Simulation summary

compound	symmetry	method	remark	formation energy [eV per atom]	lab value
ordered Hf0.8Zr0.2O2	No. 12	GGA-PBEsol	-	-3.60	-
Sr3SiS	No. 156	GGA-PBEsol	-	-0.76	-
PdCdSi (palladium cadmium silicide)	No. 69	AM05	doubtful: it includes the strain energy of another functional's geometry	-0.21	-
GaAlN2	Ima2	GGA-PBE	-	-0.92	-
SnHgSeTe	No. 160	r2SCAN+rVV10+SOC	doubtful: it includes the strain energy of another functional's geometry	-0.21	-
ZnSnO2 (zinc tin oxide)	No. 99	RPBE	doubtful: it includes the strain energy of another functional's geometry	-1.12	-
ZrPdS4	P2/m	vdW-DF-C09	-	-1.15	-
H-LaBO3	No. 11	LDA	doubtful: it includes the strain energy of another functional's geometry	-3.39	-
LiCu3V2F12 (lithium copper vanadium fluoride)	No. 65	PBE+U	-	-2.52	-
ordered CdSe0.5Te0.5	No. 160	rSCAN	doubtful: it includes the strain energy of another functional's geometry	-0.63	-
TaNbO5 (tantalum niobium oxide)	No. 31	r²SCAN	doubtful: it includes the strain energy of another functional's geometry	-2.99	-
ZrHfSiGe	No. 25	PET-OMat-S (machine-learned potential)	-	-0.52	-
TiSO5	No. 62	SevenNet-0 (machine-learned potential)	-	-2.10	TiSO5 (phase not stated): formation enthalpy -1637 kJ/mol (298 K)
CdZn2S2Se	No. 156	GGA-PBEsol	-	-0.69	-
MgCuO2 (magnesium copper oxide)	No. 156	GGA-PBEsol	-	-1.61	-
BiAlO3 (bismuth aluminum oxide)	No. 140	GGA-PBE	doubtful: it includes the strain energy of another functional's geometry	-1.98	-
HfZrGe2O8	No. 119	GGA-PBEsol	-	-2.63	-
Sn3As4 (tin arsenide)	No. 220	PET-MAD-S 1.6 (machine-learned potential)	-	0.12	-
orthorhombic HgO	-	SevenNet-0 (machine-learned potential)	doubtful: it includes the strain energy of another functional's geometry	-0.31	formation enthalpy -90.8 kJ/mol (298 K)
Ga4AlPSb4	Cm	GGA-PBE	-	-0.18	-
ZrOS	No. 119	MACE-MPA-0 (machine-learned potential)	-	-2.03	-
YScAlN3 (yttrium scandium aluminum nitride)	No. 156	PET-OMat-S+D3(BJ) (machine-learned potential)	-	-1.67	-
Cd5Zn3SSe7	No. 160	PET-OMat-S (machine-learned potential)	-	-0.64	-
PdNiSi (palladium nickel silicide)	No. 216	SevenNet-l3i5 (machine-learned potential)	-	-0.17	-
beta-V2N	No. 162	GGA-PBEsol	-	-1.08	formation enthalpy -264.5 kJ/mol (298 K)
Pr3InO (praseodymium indium oxide)	No. 221	MACE-MPA-0 (machine-learned potential)	-	-1.45	-
Hg2PbP2 (mercury lead phosphide)	No. 115	GGA-PBE	-	0.30	-
Pb2HfTiO6	P4mm	TPSS	doubtful: it includes the strain energy of another functional's geometry	-2.51	-
TaNbP2	Imm2	LDA	-	-1.08	-
HfMoN2	P-6m2	PW91	doubtful: it includes the strain energy of another functional's geometry	-1.17	-
Ga4Te3Se	P-6m2	PET-MAD-S 1.6+D3(BJ) (machine-learned potential)	-	-0.48	-
Al4Te2SeS	No. 156	PET-OMAD-S+D3(BJ) (machine-learned potential)	-	-0.43	-